Computed values

Task: estimate the DFT (r2SCAN) result for ZnTe (F-43m) with Br on 3.12% of the Te sites (5.6×10²⁰ cm⁻³) (periodic array of neutral dopants, at the undoped r2SCAN+rVV10 lattice) (remark: not checked against measurements).
Answer: change in Fermi level penetration into the conduction band caused by the spin–orbit interaction (undoped host, rigid-band model, matched electron concentration) -0.003 eV

Task: estimate the DFT (r2SCAN) result for boron-doped 3C-SiC (F-43m) with [B_Si] = 7.6×10²⁰ cm⁻³ (1.56% of that sublattice) (neutral dopants in a periodic supercell, undoped r2SCAN lattice parameters) (remark: not checked against measurements).
Answer: (E_VBM − E_F)_SOC − (E_VBM − E_F)_noSOC for the rigid-band pristine host with the same number of holes 0.005 eV

Task: estimate the DFT (r2SCAN) result for SiGe (F-43m) with V on 3.12% of the Si sites (7.3×10²⁰ cm⁻³) (ordered alloy, periodic array of neutral dopants, at the undoped r2SCAN lattice) (remark: not checked against measurements).
Answer: (E_VBM − E_F)_SOC − (E_VBM − E_F)_noSOC for the rigid-band pristine host with the same number of holes 0.055 eV

Q: What does DFT (r2SCAN) give for GaN (P63mc) with Hf on 1.39% of the Ga sites (6.1×10²⁰ cm⁻³) (periodic array of neutral dopants, at the undoped r2SCAN lattice) (remark: not checked against measurements)?
A: The change in Fermi level penetration into the conduction band caused by the spin–orbit interaction (undoped host, rigid-band model, matched electron concentration) is 0.000 eV.